Simulation summary

formula, symmetry, case, functional, remark, spin population summed over all Si atoms [electrons], spin population summed over all W atoms [electrons]
diamond cubic Si, Fd-3m, "interstitial tungsten, charge +1, spin 1/2, about C3v symmetry", DD-PBE0 on HSE06 geometries, sensitive to the k-mesh, 0.72, 0.28